{"formula": "Ge2AlTaO6", "sg": "R3", "xc": "rev-vdW-DF2", "calculated band gap [eV]": 2.24}
{"formula": "trigonal Fe2Si", "sg": "#164", "case": "-1.6% uniaxial strain along [0001]", "xc": "GGA-PBEsol", "calculated band gap [eV]": 0.00}
{"formula": "C12H12S4", "sg": "P21/c", "xc": "DD-RSH-CAM", "calculated band gap [eV]": 3.39}
{"formula": "CuFeCoSnGe", "sg": "Pmma", "case": "spins up-down-up-down", "xc": "r²SCAN", "calculated band gap [eV]": 0.00}